| Compound | Symmetry | Case | Theory | Remark | Quadrupole coupling constant C$_{Q}$(²⁷Al) [MHz] | net spin within the atom's Voronoi cell [electrons] |
|---|---|---|---|---|---|---|
| alpha-Al2O3 | R-3c | Ca on Al's site next to F on O's site, charge -1, spin 1/2, about C1 symmetry, nucleus: Al with 5 O at 1.83 to 2.03 Å, with the most spin | r²SCAN on HSE06 geometries | this charge is never the stable one | -9.04 | 0.321 |